bare Ru(0001), reaction SiH2(NEt2)2 → C8H21N2Si* + H* (by C-H scission; SiH2(NEt2)2 = bis(diethylamino)silane), 1.57 nm² cell | optB88-vdW//r²SCAN+rVV10 (remark: not checked against measurements; other bonds change too) | reaction energy (from the separated reactants to the adsorbed products): -3.39 eV
methyl-functionalized amorphous SiO2 (model of SiOCH) with 2.8 Si-CH3/nm² and 1.4 OH/nm², reaction [C4H10O3Si]H* + Ru(EtCp)2 → [C4H10O3Si]Ru(EtCp)* + EtCpH (Ru(EtCp)2 = bis(ethylcyclopentadienyl)ruthenium) at a full inhibitor layer of butyltrihydroxysilane (bound by Si(nBu)(OH)3 → SiC4H11O3* + H*; 2.8 per nm²), less one molecule per cell,, surface cell area 1.45 nm² | ωB97M-V//r²SCAN+rVV10 (remark: not checked against measurements; one patch of a glass that a learned potential made; the separated products may be too high; the slab may have a lower form) | reaction energy (from the separated reactants to the separated products): 1.67 eV
CH3CH2CH3(ads) → CH3CH2CH2(ads) + H(ads) on the W(110) surface | optB88-vdW//rev-vdW-DF2 (remark: not checked against measurements) | reaction energy (each species adsorbed separately): -0.60 eV
SiH4(ads) → SiH3(ads) + H(ads) on Mo(110) at an O precoverage of 8.0 nm⁻², supercell area of 1.12 nm² | RPBE//rev-vdW-DF2 (remark: not checked against measurements; the layer rearranges into a higher form than its reference, and a lower one may exist; an adsorbed state may be short-lived; it may split as it lands) | reaction energy (each species adsorbed separately): 0.24 eV